KNbO2 (#194) was studied in HSE06, where its calculated band gap equals 1.84 eV.
Sc5Hf2Ta3Os10 (#71) was studied in r²SCAN, where its density equals 15.40 g/cm³, its energy above competing phases equals -3 meV/atom, its cohesive energy equals 7.52 eV/atom and its states at Fermi level equals 0.22 per eV per atom.
MgZnSn2Sb4 (#121) was studied in HSE06, where its calculated band gap equals 0.21 eV.
Within HSE06, InGa2N3 (#36) is found to have a calculated least direct gap of 2.19 eV, a calculated band gap with spin-orbit coupling of 2.19 eV, a density of 6.52 g/cm³ and an energy above competing phases of 38 meV/atom.